formula & case & theory & remark & result \\
\hline
pair of neutral Fe and Sn atoms in vacuum & lowest electronic state found, unrestricted calculation & scalar-relativistic MP2 & unlike r2SCAN's & difference between the numbers of majority- and minority-spin electrons at 1 Å 2; difference between the numbers of majority- and minority-spin electrons at 1.4 Å 0.00; difference between the numbers of majority- and minority-spin electrons at 1.6 Å 6; difference between the numbers of majority- and minority-spin electrons at 2 Å 6 \\
amorphous In-Ga-Zn oxide (In:Ga:Zn = 1:2:1) & - & r²SCAN & a learned potential made the glass & high-frequency dielectric constant 3.85; density 5.66 g/cm³ \\
a-InGaZnO (In:Ga:Zn = 5:1:6) & O atom (bonded to 1 In, 1 Ga and 2 Zn at 1.92 to 2.15 Å), no defects, quench #2 & HSE06 on r²SCAN geometries & such values missed their lab check; a learned potential made the glass & electric quadrupole coupling constant C_Q of the O-17 nucleus -2.00 MHz \\
Ru(0001)-(2×2) with 0.25 ML of O in hcp sites & Cl atom (bonded to 3 Ru of the surface) of reacted SiHCl3 (split into Cl2Si (on O and Ru), H (on Ru) and Cl (on Ru)), 0.99 nm⁻² coverage & RPBE ΔSCF on r²SCAN+rVV10 geometries & its lab check passed, but had no case like this; other products may be lower & BE(Cl 2p3/2) relative to the Fermi edge with single-line experimental calibration 198.72 eV \\
S substituting for Si at the B20 CoSi(001)/O-terminated α-quartz SiO$_2$(0001) coincidence interface & most stable site, solute coverage 1 atom per 1.54 nm², 8:7 coincidence cell, 0° rotation, SiO$_2$ strained 2.9% and 1.8% & r²SCAN & an idealized interface, with no sites tried inside the SiO2; the partner has distorted; the host has moments that may be an artifact; the interface was relaxed in a higher electronic state & nearest Co neighbour distance from the S solute 2.15 Å; nearest Si neighbour distance from the S solute 2.56 Å; nearest O neighbour distance from the S solute 2.82 Å; S solute charge from Bader analysis -0.61 e; Hirshfeld magnetic moment of the S solute 0.00 μB; Voronoi cell volume of the S solute 15.8 Å^3 \\
cubic dysprosium oxide & Mo$_\text{Dy}$, Wyckoff 8a site, 6-fold coordinated by O, mean neighbour distance 2.28 Å & DD-RSH-CAM & - & d$_{min}$(Mo–O), q = 0 2.16 Å; off-center distance of the Mo dopant, charge state 0 0.00 Å; d$_{min}$(Mo–O), q = -1 2.16 Å; off-center distance of the Mo dopant, charge state -1 0.08 Å \\
normally bonded Si-Si pair near the interface between SiO$_2$ and the (001) face of Si$_{0.5}$Ge$_{0.5}$ constrained to the Si in-plane lattice parameter & 1.6 Å into the Si0.5Ge0.5 from interface 1, total charge 0, reaction: Si-Si + HF → Si-F + H-Si & HSE06 + transition-state theory with a kT/h prefactor & one path at one site in one model; not checked against measurements & order of magnitude, log10(k/s⁻¹), of the forward rate with zero-point vibrational energy correction at 125 °C -11.4; order of magnitude, log10(k/s⁻¹), of the forward rate with zero-point vibrational energy correction at 400 °C -1.2 \\
the gas-phase ion-pair formation e⁻ + PtBr(CO)2 → Pt(CO)2⁺ + Br⁻ + e⁻ & - & r²SCAN-D4//ωB97X-D3(BJ) & not checked against measurements & thermochemical reaction threshold ΔE(0 K) 7.84 eV \\
InMe3 adsorbed on Si0.5Ge0.5(100), with OH on each dimer's Si and H on its Ge, on alternate sides of the row & molecularly adsorbed at 0.82 per nm² & r²SCAN+rVV10 & not checked against measurements; one random arrangement of the alloy; at best metastable, as a reacted form is lower in r2SCAN+rVV10 & adsorption energy E$_{ads}$ (negative = exothermic) -1.08 eV \\
reaction Pt(CH3)2(cod)(g) + SiCl4(g) → PtSi(s) + 2 CH2CHCCH(g) + 2 CH3(g) + 4 HCl(g) & cod: 1,5-cyclooctadiene & RPBE//rev-vdW-DF2 & this method missed its lab check, putting depositions too far uphill & ΔE$_{elec}$ of reaction 9.19 eV; reaction Gibbs energy at 200 °C with all gaseous species at partial pressures of 1 bar 3.48 eV; reaction Gibbs energy at 300 °C with all gaseous species at partial pressures of 1 bar 2.46 eV; reaction Gibbs energy at 400 °C with all gaseous species at partial pressures of 1 bar 1.44 eV \\
isolated ruthenium adatom on an unsupported 2H-WS$_2$ monolayer & - & rev-vdW-DF2 & not checked against measurements & binding energy of the free neutral atom to the sheet (positive if bound) 2.88 eV \\
Cu$_2$O(100) with a bridging OH density of 5.6 nm⁻², as a model of the native oxide on Cu & reaction Ru(tmm)(CO)3 → Ru(tmm)(CO)2* + CO (Ru(tmm)(CO)3 = tricarbonyl(trimethylenemethane)ruthenium) at a full inhibitor layer of bis(dimethylamino)dimethylsilane (bound by SiMe2(NMe2)2 + H* → SiC4H12N* + C2H7N; 1.4 per nm²), 10 Pa gas pressure, 1.43 nm² cell & transition-state theory on optB88-vdW//r²SCAN+rVV10 & not checked against measurements; with estimated vibrations & common logarithm of the net per-site reaction rate in s⁻¹ at 150 °C, competition from other reactions ignored -14.6; common logarithm of the net per-site reaction rate in s⁻¹ at 250 °C, competition from other reactions ignored -12.0; common logarithm of the net per-site reaction rate in s⁻¹ at 350 °C, competition from other reactions ignored -10.3 \\
bare Mo(110) & reaction MoOCl4 → MoCl4* + O*, 1.12 nm² cell & RPBE//r²SCAN+rVV10 & not checked against measurements & reaction energy from the separated reactants to the adsorbed products, with the surface annealed -5.03 eV \\
gas-phase dissociative ionization e⁻ + GeMe2(OH)2 → GeMe(OH)2⁺ + CH3 + 2 e⁻ & - & ωB97M-V//ωB97X-D3(BJ) & not checked against measurements & thermochemical reaction threshold ΔE(0 K) 10.33 eV \\
Cu3Au-type Cu$_3$Pd & - & TASK & not checked against measurements & ρλ at constant λ 8.08 ×10⁻¹⁶ Ω m² \\
[Fe(C$_2$O$_4$)(H$_2$O)$_4$]⁺(aq) & octahedral, sextet, ligand bound by 2 carboxyl O; ligand, in any protonation state: oxalate & B3LYP-D4/C-PCM with no outer waters & - & O-H bond distance (most positive H) 0.973 Å; zero-point energy 328.5 kJ mol⁻¹; number of atoms coordinated to Fe 6 \\
gas-phase reaction Zr(iBu)4 → ZrH(iBu)3 + Me2C=CH2 & - & PBE0-D3(BJ) & not checked against measurements & ΔH$_{rxn}$ at 298 K 106.4 kJ mol⁻¹; ΔS of reaction at T = 298 K and p = 1 bar 165 J/(mol K) \\
bare Cu(111) & P atom (bonded to 3 H, and to Cu of the surface) of intact adsorbed PH3, coverage 1.14 per nm² & r²SCAN on r²SCAN+rVV10 geometries & - & Bader effective charge of phosphorus in the ground state 1.54 e; net Bader charge of the core-ionized phosphorus atom, core-hole charge included 0.30 e; number of electrons gained by the adsorbate on core-hole formation from Bader analysis, which overestimates the charge transfer 0.70 \\
adsorbate-free Co(0001) & surface Co atom (bonded to H and 9 Co; level with the adsorbate-free surface's top heavy atom; one of 2 alike) beside reacted PhSH (split into C6H5S (on Co) and H (on Co)), 1.19 nm⁻² coverage & PBEsol ΔSCF on r²SCAN+rVV10 geometries & its lab check passed, but had no case like this; other products may be lower; about the mean of a spin-split line & Co 2p3/2 core-level shift with respect to the substrate line -0.12 eV \\
gaseous HfCl3(dmp) & name: trichloro(3-dimethylaminopropyl)hafnium & PBE0-D3(BJ)//ωB97X-D3(BJ) & not checked against measurements & first vertical ionization energy 9.05 eV; adiabatic IE 7.82 eV; adiabatic electron affinity 0.32 eV; anion VDE 1.01 eV \\
amorphous gallium zinc oxide with an atomic Ga:Zn ratio of 1:2 & O atom (bonded to 1 Ga and 3 Zn; 2.61 Å from the defect) at an O vacancy holding one H (charge +1; as H on metal; the missing O was bonded to 1 Ga and 3 Zn; nearest metals Ga at 1.8 Å, Zn at 1.9 Å, Zn at 2.4 Å, Zn at 3.0 Å and Zn at 3.2 Å) & LAK on r²SCAN geometries & such values missed their lab check; a learned potential made the glass & electric quadrupole coupling constant C_Q of the O-17 nucleus -2.17 MHz \\
reaction AlH3(N(CH3)3)* → AlH2(N(CH3)3)* + H* on Al-terminated RuAl(100) precovered with 22.3 Ru per nm² & surface cell area 1.07 nm² & harmonic transition-state theory on r²SCAN+rVV10//rev-vdW-DF2 & the same calculation in rev-vdW-DF2 missed its lab check on clean surfaces' barriers; a bond is so stretched that an adsorbate may be little more than its pieces; the program warned about an electronic state; a pose with a barely broken bond is lower; an adsorbed state may be short-lived; it may split as it lands; may include the slab's own magnetism; the layer is metastable; may be too fast, as any rise to the separated fragments isn't counted & log10(k$_f$/s⁻¹) at 200 °C 8.5; log10(k$_f$/s⁻¹) at 300 °C 9.3; log10(k$_f$/s⁻¹) at 400 °C 9.9 \\
cleavage of the Si–O bond by NH$_3$ in water for the Si(OH)F$_2$-OSiH$_3$ cluster model of SiO$_2$ & explicit solvation by 3 further H2O, 1 mol dm⁻³ etchant, by an associative mechanism & LC-ωPBE-D3(BJ)/SMD//B3LYP-D4 & this method missed its lab check & relative free energy ΔG of the adduct INT3 at 25 °C with the separated reactants as reference 42.8 kJ mol⁻¹; G$_{rel}$ of the 4th TS (Si–O bond-breaking step, 25 °C, separated reactants as reference) 46.7 kJ mol⁻¹; G(product complex) − G(separated reactants) at 25 °C 16.2 kJ mol⁻¹ \\
EtOH adsorbed on β-Si3N4(0001) with 6.0 NH2 and 6.0 NH per nm² & molecularly adsorbed at 0.67 per nm² & CCSD(T)-corrected RPA+rSE//r²SCAN+rVV10 & not checked against measurements & adsorption energy E$_{ads}$ (negative = exothermic) -0.49 eV \\